First-principles data

NiF<sub>2</sub> (110), reaction Ni(acac)2* → Ni vacancy + Ni(acac)2(g) at a top Ni atom (originally bonded to 5 F), surface area of 1.20 nm² per cell | r2SCAN+rVV10 (remark: not checked against measurements; another spin state is close in energy; crowded by its periodic images) | desorption energy of the etch product: 4.18 eV
substitutional N at the O site in amorphous InGaZnO<sub>4</sub>, parent site O, CN = 3: Ga (1.82 Å), Zn (2.01 Å), In (2.11 Å) | DFT-r2SCAN (remark: a learned potential made the glass; not checked against measurements, and a related check on crystals missed; a single hole may be bound too weakly; one site in one model) | transition level below conduction band (+1/0): 0.63 eV | transition level below conduction band (0/-1): 0.94 eV | transition level above valence band (+1/0): 0.62 eV | transition level above valence band (0/-1): 0.31 eV
Cl substituting for Si at the (211) twin boundary in C11b MoSi<sub>2</sub>, solute coverage of one atom per 0.85 nm² | DFT-PBEsol (remark: not checked against measurements) | segregation energy from a substitutional site in bulk MoSi2 (negative if bound) (most stable site): -1.52 eV
wurtzite GaN (P6<sub>3</sub>mc), gallium–nitrogen divacancy, M<sub>tot</sub> = 1 μ_B at q = -1, M<sub>tot</sub> = 0 μ_B at q = -2 | HISS (remark: such values missed their lab check) | vertical emission energy if radiative (electron capture at charge -1): 1.06 eV | vertical photoionization energy (electron release from charge -2): 2.50 eV | vertical emission energy if radiative (hole capture at charge -2): 1.56 eV | vertical photoionization energy (hole release from charge -1): 3.00 eV
the reaction CHNH* → HCN* + H* on Ni-terminated δ-Ni2Si(100) (axes b < a < c) | r2SCAN+rVV10//rev-vdW-DF2 (remark: not checked against measurements) | reaction energy (each species adsorbed separately): 0.41 eV
SiO<sub>2</sub> on Si<sub>0.75</sub>Ge<sub>0.25</sub>(001) pseudomorphic to Si, Si atom (bonded to 4 O at 1.53 to 1.69 Å; 1.5 Å from the defect's centre; 4.0 Å into the amorphous SiO2 from the interface) at an O dangling bond (backed by one Si) (charge -1; 5.5 Å into the amorphous SiO2 from the interface) in a stack | r2SCAN ΔSCF on HSE06 geometries (remark: atoms' shifts narrowly missed their lab check; one small model of the interface; the alloy is an ordered stand-in; the frozen core made Si's shifts 12% too large in test molecules; includes this model's interface dipole) | core-level Si 2p binding-energy shift (relative to the mean line inside the Si0.75Ge0.25 without the defect): 1.17 eV
titanium at the Σ7 (321)[-111] symmetric tilt grain boundary in fcc rhodium, solute coverage of one atom per 0.81 nm² | DFT-r2SCAN (remark: only its sign was checked against measurements; the host has moments that may be an artifact) | Rice-Wang change in the work of separation per solute atom (negative if embrittling) (solute at its most stable site on either fracture surface): -0.30 eV | change in the work of separation per area (solute at its most stable site on either fracture surface): -0.06 J/m²
β-phase PbF<sub>2</sub>(111), reaction Pb* + F* + Hhfac(g) → Pb(hfac)* + HF(g) at a top Pb atom (originally bonded to 7 F), surface area of 1.35 nm² per cell | HSE06-D3(BJ)//r2SCAN+rVV10 (remark: not checked against measurements) | reaction energy of the ligand's uptake: -0.32 eV
CH<sub>3</sub>CH(CH<sub>3</sub>)NCCH<sub>2</sub>(a) → CH<sub>3</sub>CH(CH<sub>3</sub>)N(a) + CH<sub>2</sub>C(a), NiAl(110), Al/Ni termination | harmonic transition-state theory on r2SCAN+rVV10//rev-vdW-DF2 (remark: the same calculation in rev-vdW-DF2 missed its lab check on barriers) | log10 of the forward rate constant in s⁻¹ (200 °C): 2.7 | log10 of the forward rate constant in s⁻¹ (300 °C): 4.5 | log10 of the forward rate constant in s⁻¹ (400 °C): 5.7 | log10 of the backward rate constant in s⁻¹ (300 °C, per site at unit coverages): 1.1 | log10 of the reaction probability per collision from the gas (300 °C): 0.0
bare monoclinic ZrO2(-111), ordered monolayer of the thiol C18H38S (R-SH → RS* + H*, R = octadecyl, H* on a surface anion) | r2SCAN+rVV10 on rev-vdW-DF2 geometries (remark: this kind of calculation missed its lab check; at one density or more, protons moved, so the layer isn't quite the equation's product) | packing density with the lowest energy per molecule (out of 2.25 and 4.51): 2.25 molecules/nm²
gas-phase ion-pair dissociation e⁻ + AsOCl → AsO⁺ + Cl⁻ + e⁻ | r2SCAN-D4//ωB97X-D3(BJ) (remark: not checked against measurements) | thermochemical threshold energy at 0 K: 8.48 eV
vacancy-compensated antipolar Pbca-Hf<sub>0.5</sub>Zr<sub>0.5</sub>O<sub>2</sub> (3.12 cation% Gd, 3.12 cation% Sc, 1.56% of O sites vacant), zero external stress, random alloy modelled by one Hf<sub>15</sub>Zr<sub>15</sub>GdScO<sub>63</sub> SQS | r2SCAN+rVV10 (remark: not checked against measurements) | energy relative to the polar Pca21 phase: -14.2 meV per formula unit
gaseous HfCl2(NMe2)2⁺, doublet, cation of: dichlorobis(dimethylamido)hafnium | ωB97X-D3(BJ) | lowest Hirshfeld spin population on one dimethylamido ligand: 0.18 | highest Hirshfeld spin population on one dimethylamido ligand: 0.85
ZrO<sub>2</sub> in the tetragonal P42/nmc phase with 12.5% aluminum and 6.25% molybdenum substitution on the cation sublattice, zero external stress, random alloy modelled by one Zr<sub>26</sub>Al<sub>4</sub>Mo<sub>2</sub>O<sub>64</sub> SQS | r2SCAN+rVV10 (remark: not checked against measurements; the tetragonal cell is distorted, and is tetragonal only on average) | shortest edge of the pseudocubic cell: 5.034 Å | middle edge of the pseudocubic cell: 5.053 Å | longest edge of the pseudocubic cell: 5.226 Å
4H-SiC (P6<sub>3</sub>mc), Fe replacing Si, 4H, hexagonal Si site, charge state +1, 1 unpaired electron, defect concentration 1×10²⁰ cm⁻³, free-carrier scattering neglected | HSE06 (partly with r2SCAN force constants) + T-matrix and Boltzmann transport (remark: the same calculation in r2SCAN missed its lab check on dopants that give free carriers; the defect's scattering is probably a little low; leaves out scattering by the defect's spin or reorientation; from a small supercell, whose images affect the defect strongly) | mean phonon-defect scattering rate (2 THz): 0.22 ns⁻¹ | mean phonon-defect scattering rate (3 THz): 1.3 ns⁻¹ | mean phonon-defect scattering rate (4 THz): 5.6 ns⁻¹ | mean phonon-defect scattering rate (6 THz): 180 ns⁻¹ | mean phonon-defect scattering rate (8 THz): 120 ns⁻¹ | mean phonon-defect scattering rate (12 THz): 91 ns⁻¹
conversion of singlet distorted octahedral [Hf(NH<sub>3</sub>)(OH)<sub>4</sub>(H<sub>2</sub>O)] to singlet trigonal bipyramidal [Hf(NH<sub>3</sub>)(OH)<sub>4</sub>] in aqueous solution, balanced with H2O(l) | r2SCAN-D4/SMD//B3LYP-D4 with no outer waters (remark: not checked against measurements) | standard Gibbs energy change at 25 °C: 11.9 kJ/mol